According to r2SCAN, V4Fe4Co intermetallic in No. 139 (remark: doubtful) has a magnetic moment of 0.31 μB/atom.